Computed values

Formula	Space group	Case	Theory	Remark	Result	experimental value
Sc2TiO	P63/mmc	+2% biaxial strain in the (0001) plane	HSE	-	theoretical electronic band gap 0.00 eV	-
S₂Se₂SnZr	P-4, tetragonal	under 3 GPa pressure	rSCAN	-	electron effective mass 0.57 m_0	-
Fe₂MnNiPt₂	P4/mmm, tetragonal	-	AM05	not the ground state	formation enthalpy -0.11 eV per atom	-
GaLuO₃	Pm-3m, cubic	-	MACE-MPA-0 (machine-learned potential)	-	formation enthalpy -2.48 eV per atom	-
Ca₂O₇P₂	C2/m, monoclinic	-	GGA-PBEsol	-	average ε_∞ 2.813; directionally averaged long-wavelength refractive index 1.677	Ca2O7P2 (phase not stated): refractive index = 1.585 (at 589 nm)
Na2LiBi3ZrS8	C2/m	-	r²SCAN	-	formation enthalpy -1.06 eV per atom	-
infinite-layer NiO₂Y	-	-	r²SCAN	-	theoretical electronic band gap 0.00 eV	-
AlCo₂Fe	P4/mmm, tetragonal	-	PBEsol+DMFT	-	maximum dynamically screened moment of a d shell in the paramagnetic state 2.405 Bohr magnetons; largest instantaneous d-shell magnetic moment 2.655 Bohr magnetons	-